When an In atom (neighbours O at 2.13, 2.18, 2.18, 2.23, 2.25 and 2.31 Å; nearest metal Zn at 3.17 Å; 3.55 Å from the defect) at interstitial H (charge 0; as H on metal; nearest metals Zn at 1.8 Å, In at 2.4 Å, Zn at 2.6 Å, In at 2.7 Å and Zn at 2.8 Å) in underdense amorphous InGaZnO₄ of density 5.24 g/cm³ is calculated with r2SCAN (remark: a learned potential made the glass; the structure isn't a minimum in HSE06; this form is never the stable one in HSE06), the s contribution to the local spin moment in the PAW sphere is -0.001 electrons, the on-site p spin magnetisation within the PAW radius is -0.001 electrons and the l = 2 spin population in the atom's PAW augmentation sphere is 0.000 electrons.